Computed values

| Crystal | Space group | Functional | Formation enthalpy [eV/atom] |
|---|---|---|---|
| Sc₃In₂GaN₆ (scandium indium gallium nitride) | P3m1, #156 | r²SCAN+D3(BJ) | -1.1 |
| Al₂W₅ intermetallic | R3̄m, #166 | RPA@r²SCAN | 0.1 |
| RhPt intermetallic | P4/mmm, #123 | RPA@r²SCAN | 0.0 |
| Ti₄TaWAl₆ intermetallic | C2/m, #12 | DFT (PBEsol) | -0.3 |